r2SCAN+rVV10//rev-vdW-DF2 predicts that the loss of one H atom from adsorbed CH2C(O)CHCHCHCH to the Rh(111) surface, leaving CH2C(O)CHCCHCH* and H* (remark: the same calculation in rev-vdW-DF2 missed its lab check; the slab's lower magnetic state isn't used) has an ETS − EIS, with the adsorbed reactant as initial state of 0.40 eV.
rev-vdW-DF2 predicts that the reaction Ru(Me-amd)2(CO)* → Ru(Me-amd)2* + CO* on Ru(10-11) (Me-amd: N,N'-dimethylacetamidinate) (remark: this method missed its lab check) has an ETS − EIS, with the adsorbed reactant as initial state of 0.25 eV.
optB88-vdW//rev-vdW-DF2 predicts that Hf(NH2)(HI)I2(a) → Hf(NH2)I2(a) + HI(a), HfN(100), Hf/N termination (remark: the same calculation in rev-vdW-DF2 missed its lab check; the program warned about an electronic state; freeing the products takes more than this barrier; a reactant or product has no intact minimum) has an ETS − EIS, with the adsorbed reactant as initial state of 0.16 eV.
optB88-vdW//rev-vdW-DF2 predicts that the decomposition of adsorbed CHNH to adsorbed CH and NH over the Mo/N-terminated (001) surface of β-Mo2N (remark: the same calculation in rev-vdW-DF2 missed its lab check) has an ETS − EIS, with the adsorbed reactant as initial state of 1.71 eV.
optB88-vdW//rev-vdW-DF2 predicts that the reaction Mo(cyclo[CCHCHCHCH])(Cp)* → Mo(Cp)* + cyclo[CCHCHCHCH]* on Si-terminated Mo3Si(110) (remark: the same calculation in rev-vdW-DF2 missed its lab check) has an ETS − EIS, with the adsorbed reactant as initial state of 0.92 eV.
optB88-vdW//rev-vdW-DF2 gives NH3* → NH2* + H* on Mo(110) precovered with 3.6 Br/nm² (1.12 nm² of surface per periodic cell) (remark: the same calculation in rev-vdW-DF2 missed its lab check on clean surfaces' barriers) an ETS − EIS, with the adsorbed reactant as initial state of 0.78 eV, an ETS − E(separately adsorbed products) of 1.55 eV and a coverage-induced shift of the transition-state energy from its clean-surface value, both relative to the gas phase of -0.03 eV.
rev-vdW-DF2 predicts that CHCC* dissociation to CH* + C2* on Al3Ta(110)-Al (remark: this method missed its lab check) has an ETS − EIS, with the adsorbed reactant as initial state of 2.01 eV.
r2SCAN+rVV10//rev-vdW-DF2 predicts that the dissociation of adsorbed SiHCl3 into adsorbed SiCl3 and adsorbed H on the Si-terminated (021) surface of C49-TiSi2 (indexed with a < c < b) (remark: the same calculation in rev-vdW-DF2 missed its lab check) has an ETS − EIS, with the adsorbed reactant as initial state of 0.22 eV and a TS energy vs. gas-phase reactant of -0.13 eV.
RPBE//rev-vdW-DF2 predicts that the reaction CH3N(C)CH2* → CH3NC* + CH2* on Cu(111) (remark: a stray imaginary mode, so a lower structure may lie near) has an ETS − EIS, with the adsorbed reactant as initial state of 1.37 eV.
optB88-vdW//rev-vdW-DF2 gives the reaction HCOO* → HCO* + O* on Ir(211) (remark: the same calculation in rev-vdW-DF2 missed its lab check) an ETS − EIS, with the adsorbed reactant as initial state of 1.37 eV.
r2SCAN+rVV10//rev-vdW-DF2 gives Al(CH3)2Cl2(a) → Al(CH3)Cl2(a) + CH3(a), RhAl(110), Al/Rh termination (remark: the same calculation in rev-vdW-DF2 missed its lab check) an ETS − EIS, with the adsorbed reactant as initial state of 0.02 eV.
r2SCAN+rVV10//rev-vdW-DF2 gives the reaction SiI2OCH(CH2N(CH3)2)(CH3)* → SiIOCH(CH2N(CH3)2)(CH3)* + I* on Si-terminated NiSi2(111) (remark: the same calculation in rev-vdW-DF2 missed its lab check) an ETS − EIS, with the adsorbed reactant as initial state of 0.73 eV.
rev-vdW-DF2 gives the reaction Sc(N(CH3)2)2* → Sc(N(CH3)2)* + N(CH3)2* on Al/Sc-terminated Al3Sc(111) (remark: this method missed its lab check) an ETS − EIS, with the adsorbed reactant as initial state of 1.03 eV.
r2SCAN+rVV10//rev-vdW-DF2 predicts that the reaction CH3CH(CH2)CH3* → CH3CH(CH)CH3* + H* on Al/Ni-terminated NiAl(110) (remark: the same calculation in rev-vdW-DF2 missed its lab check) has an ETS − EIS, with the adsorbed reactant as initial state of 0.68 eV.
r2SCAN+rVV10//rev-vdW-DF2 predicts that the reaction RuCl2(CO)2* → RuCl2(CO)* + CO* on Ru/Si-terminated CsCl-type RuSi(110) (remark: the same calculation in rev-vdW-DF2 missed its lab check; further bonds break past the saddle) has an ETS − EIS, with the adsorbed reactant as initial state of 0.79 eV.
optB88-vdW//rev-vdW-DF2 gives the reaction SiH3SiH2SiH2* → SiH3SiH2* + SiH2* on Si-terminated TaSi2(10-12) (remark: the same calculation in rev-vdW-DF2 missed its lab check) an ETS − EIS, with the adsorbed reactant as initial state of 0.68 eV.
optB88-vdW//rev-vdW-DF2 gives the reaction Co(tmeda)Cl2* → CoCl2* + tmeda* on Al/Co-terminated CoAl(110) (tmeda: tetramethylethylenediamine) (remark: the same calculation in rev-vdW-DF2 missed its lab check; only an estimate, as no saddle converged) an ETS − EIS, with the adsorbed reactant as initial state of 0.79 eV and a TS energy vs. gas-phase reactant of -1.25 eV.
optB88-vdW//rev-vdW-DF2 predicts that the reaction Cu(acac)2* → Cu(CH3C(O)CHC(CH2)O)(acac)* + H* on Al-terminated θ-CuAl2(001) precovered with 1.6 acac per nm² (1.83 nm² cell, acac: acetylacetonate) (remark: the same calculation in rev-vdW-DF2 missed its lab check on clean surfaces' barriers; the surface itself rearranges; the layer rearranges into a higher form than its reference, and a lower one may exist; it may split as it lands) has an ETS − EIS, with the adsorbed reactant as initial state of 1.05 eV.
RPBE//rev-vdW-DF2 gives the reaction CH3O* → HCHO* + H* on Co/Si-terminated CoSi2(110) (remark: the barrier may be too low, as DFT didn't follow the whole path) an ETS − EIS, with the adsorbed reactant as initial state of 1.31 eV.
RPBE//rev-vdW-DF2 predicts that the reaction SiH3I* → SiH3* + I* on Si-terminated IrSi(011) (axes b < a < c) (remark: the saddle has no imaginary mode on a rigid slab; it probably has a faster way to split; the saddle is mainly another motion than the bond's breaking; the reactant is unbound in this method, so this means little) has an ETS − EIS, with the adsorbed reactant as initial state of 0.06 eV.